Computed values

Q: What does DFT-PBEsol give for NiO$_{6}$P$_{2}$ (space group #2)?
A: The ΔH$_{f}$ is -1.79 eV per atom.

Task: estimate the MACE-MPA-0 (machine-learned potential) result for ordered AgTa$_{0.5}$Nb$_{0.5}$O$_{3}$ (space group #83).
Answer: ΔH$_{f}$ -2.03 eV per atom

Task: estimate the DFT-PBEsol result for O$_{8}$Si$_{3}$Ti (space group #122) (I$\bar{4}$ atomic arrangement).
Answer: ΔH$_{f}$ -2.89 eV per atom

Q: What does DFT (r2SCAN) give for Li4Mn4PAs3 (space group P4mm) (remark: doubtful: it includes the strain energy of another functional's geometry)?
A: The ΔH$_{f}$ is -0.69 eV per atom.